DFT results

According to DFT-HSE06, InGa3PSb2As in Pmm2 (-1% uniaxial strain along [001]) has a cell volume per atom of 26 Å3/atom. According to DFT-PBEsol, lithium metastannate (Li₂SnO₃) in Cmmm, No. 65 (+1.2% uniaxial deformation along [100]) has a cell volume per atom of 10 Å3/atom. At the MACE-MPA-0 (machine-learned potential) level, Al1 Au1 Cd1 Te3 in Cm, No. 8 shows a cell volume per atom of 33 Å3/atom. At the r2SCAN+rVV10 level, Al2Te3 in R-3m shows a cell volume per atom of 27 Å3/atom.